DFT results

crystal  case  functional  remark  result
SiGe model cluster Si(OH)3-Ge(GeH3)3 at the first transition state of its silicon–germanium bond cleavage by HF in aqueous medium  3 further explicit waters, etchant at 1 mol/L, associative path; at this point: Si-F forms and 2 H transfers  B3LYP-D4/C-PCM  -  Si–Ge(leaving group) distance 2.405 Å; imaginary frequency magnitude 405 cm^-1; d(Si–F) of the forming bond 1.899 Å; angle between the incoming and leaving groups at the reaction center 86 deg
first transition state (TS1) in the aqueous reaction of H2O with SiF3-Ge(GeH3)3 (SiGe model cluster, Si-Ge bond cleavage)  3 further explicit waters, in pure water, associative path; at this point: Si-O forms and H transfer  B3LYP-D4/C-PCM  -  Si–Ge(leaving group) distance 2.386 Å; imaginary frequency magnitude 204 cm^-1; d(Si–O) of the forming bond 2.259 Å; angle between the incoming and leaving groups at the reaction center 177 deg
intermediate in the aqueous oxidation of the Si-Ge bond of SiH2-Ge on an edge of a ten-atom cage cut from silicon and capped with H, as on a (100) face, with Si elsewhere (a cluster model of SiGe) by H2O2  3 further explicit waters, etchant at 1 mol/L, multistep oxidation; at this point: adduct  B3LYP-D4/C-PCM  -  Si–Ge(leaving group) distance 2.555 Å; Si–O bond distance (new bond) 1.926 Å; angle between the newly bound group and the leaving group at the reaction center 169 deg
first transition state in the aqueous cleavage of the Si-Ge bond of Si(OH)-Ge at a corner of a ten-atom cage cut from silicon and capped with H, as on a (111) face, with Si elsewhere (a cluster model of SiGe) by F⁻  3 further explicit waters, etchant at 1 mol/L, associative path; at this point: Si-F forms  B3LYP-D4/C-PCM  -  Si–Ge(leaving group) distance 2.462 Å; imaginary frequency magnitude 124 cm^-1; d(Si–F) of the forming bond 2.218 Å; angle between the incoming and leaving groups at the reaction center 174 deg
the first transition state in the aqueous cleavage of the Si-Ge bond of SiH3-GeH3 (a cluster model of SiGe) by F⁻ with NH4⁺  3 further explicit waters, etchant at 1 mol/L, its parts already together, associative path; at this point: Si-F forms  B3LYP-D4/C-PCM  -  Si–Ge(leaving group) distance 2.426 Å; imaginary frequency magnitude 112 cm^-1; d(Si–F) of the forming bond 2.377 Å; angle between the incoming and leaving groups at the reaction center 178 deg
the first transition state in the aqueous cleavage of the Si-Ge bond of SiH(OH)2-GeH3 (a cluster model of SiGe) by OH⁻ with N(CH3)4⁺  3 further explicit waters, etchant at 1 mol/L, its parts already together, associative path; at this point: Si-O forms and 2 H transfers  B3LYP-D4/C-PCM  -  Si–Ge(leaving group) distance 2.386 Å; imaginary frequency magnitude 47 cm^-1; d(Si–O) of the forming bond 2.650 Å; angle between the incoming and leaving groups at the reaction center 75 deg
first transition state (TS1) in the aqueous reaction of H2O with SiF3-Ge(SiH3)3 (SiGe model cluster, Si-Ge bond cleavage)  3 further explicit waters, in pure water, associative path; at this point: Si-O forms and H transfer  B3LYP-D4/C-PCM  -  Si–Ge(leaving group) distance 2.388 Å; imaginary frequency magnitude 200 cm^-1; d(Si–O) of the forming bond 2.281 Å; angle between the incoming and leaving groups at the reaction center 177 deg
the second transition state in the aqueous cleavage of the Si-Ge bond of Si(GeH3)(OH)F-GeH3 (a cluster model of SiGe) by HF2⁻  3 further explicit waters, etchant at 1 mol/L, associative path; at this point: Si-Ge breaks  B3LYP-D4/C-PCM  the vibrations don't confirm a saddle  Si–Ge(leaving group) distance 3.414 Å; imaginary frequency magnitude 22 cm^-1